Computed values

With PBE+D3(BJ), we obtain for ReVS₂Se₂ (P-6m2, No. 187) a heat of formation of -0.60 eV per atom.

Calculations on HfTaN₂ (Amm2, No. 38) (+2% uniaxial strain along [001]) with PET-OMat-S (machine-learned potential) yield an average volume per atom of 11.3 Å³/atom.

Calculations on Mn₃Ni₉Ga₄ (P4/mmm, No. 123) (-1.6% biaxial strain in the (001) plane) with DFT-PBE yield a lattice parameter a of 5.285 Å, a c-axis lattice parameter of 6.837 Å, a theoretical density of 8.450 g/cm^3, an avg. NN distance rNN of 2.522 Å, a shortest Ga–neighbor distance in the first coordination shell of 2.521 Å and a longest Ga bond length in the first coordination shell of 2.643 Å.

With DFT-PBEsol, we obtain for a sheet of Mo₂S₃Se a lattice parameter a of 3.171 Å, a lattice parameter b of 5.488 Å, an avg. NN distance rNN of 2.409 Å, a height difference Δz between the highest and lowest atoms of 3.272 Å, a shortest Se–neighbor distance in the first coordination shell of 2.514 Å and a longest Se bond length in the first coordination shell of 2.517 Å.

With SevenNet-0 (machine-learned potential), we obtain for Y2AsTe2S (P-3m1) (remark: doubtful: it relaxed to a cell whose proportions differ from the given one's by over 8%) an arithmetic mean of the Voigt and Reuss shear moduli of 25.84 GPa, a Hill Young's modulus EH of 69.54 GPa, an elastic modulus C11 of 101.4 GPa, an elastic modulus C12 of 49.45 GPa, an elastic modulus C13 of 67.44 GPa and an elastic modulus C33 of 109.3 GPa.

Calculations on AlB5N6 (P31m) with PET-MAD-S 1.6 (machine-learned potential) yield a heat of formation of -1.25 eV per atom.

Calculations on LiCaAlAs₂ (Pmmm, No. 47) with DFT (r2SCAN) (remark: doubtful: it includes the strain energy of another functional's geometry) yield a heat of formation of -0.32 eV per atom.

With DFT-PBEsol, we obtain for Hg₂SeTe (P3m1, No. 156) (+1% uniaxial strain along [11-20]) a mean transverse normal strain of -0.367 %.

With optB88-vdW, we obtain for CuAu-ordered GaInP₂ (P-4m2, No. 115) a heat of formation of -0.30 eV per atom.

Calculations on InAl₂P₃ (Cm, No. 8) with DFT-PBEsol yield an average volume per atom of 22.0 Å³/atom.

Calculations on Sc₂Nb₂CN₃ (R-3m, No. 166) (-1% biaxial strain in the (0001) plane) with PET-MAD-S 1.6 (machine-learned potential) yield an average volume per atom of 11.2 Å³/atom.

Calculations on La2Ag3Cu3Al4 (Amm2) (-0.8% uniaxial strain along [010]) with DFT (r2SCAN) yield an average volume per atom of 18.5 Å³/atom.

Calculations on SrZnAl₂As (P3m1, No. 156) with DFT (r2SCAN) yield a theoretical density of 4.045 g/cm^3, an avg. NN distance rNN of 2.656 Å, a lattice parameter a of 4.131 Å, a c-axis lattice parameter of 7.830 Å and a mean distance d_avg of the 4 nearest atoms from the Zn site of 2.499 Å.

Calculations on B4AlSbAs4 (Cm) (+1.5% shear strain between [010] and [001]) with WC (remark: doubtful) yield a CBM effective mass of 0.45 m₀.

With PBE+D3(BJ), we obtain for MgGeO₃ (P4mm, No. 99) (at 1.5 GPa) a dilatation ΔV/V of -1.377 %.

With HSE06+D3(BJ), we obtain for CdZnO₂ (Pmc2₁, No. 26) (P1 order with 67% unlike pairs) (remark: doubtful: it includes the strain energy of another functional's geometry) an energy relative to the Cm ordering with 58% unlike pairs of -18.42 meV/atom.

With r2SCAN+rVV10, we obtain for Mn₄SeTe₃ (P4mm, No. 99) (+1% biaxial strain in the (001) plane) a magnetization M of 0.00 μB per atom.

Calculations on YLuO₃ (P3m1, No. 156) (P3m1 order with 33% unlike pairs) with rSCAN (remark: doubtful: it includes the strain energy of another functional's geometry) yield a heat of formation of -3.86 eV per atom.

Calculations on W₂S₃Te (P3m1, No. 156) (-3.6% uniaxial strain along [1-100], other dimensions held) with hybrid DFT (HSE06) yield a calculated bandgap of 1.03 eV.

With HSE06@PBE, we obtain for Ta3SbO10 (Pm) a calculated bandgap of 2.63 eV.

With DFT-PBE, we obtain for Tm2Cr3SnGe4 (C2/c) a heat of formation of -0.22 eV per atom.

Calculations on InCuO (Cmme, No. 67) with DFT-PBEsol (remark: doubtful: it relaxed to a cell whose proportions differ from the given one's by over 8%) yield an incompressibility of 49 GPa.

With DFT (r2SCAN), we obtain for TaW3GeSi7 (Cm) (+1.5% uniaxial strain along [010]) a lattice parameter a of 8.545 Å, a lattice parameter b of 3.282 Å, a c-axis lattice parameter of 12.51 Å, a theoretical density of 9.924 g/cm^3, an avg. NN distance rNN of 2.616 Å and a shortest Si–neighbor distance in the first coordination shell of 2.595 Å.

Calculations on MoMn (R-3m, No. 166) with DFT-PBE (remark: not the ground state; doubtful) yield a heat of formation of 0.34 eV per atom.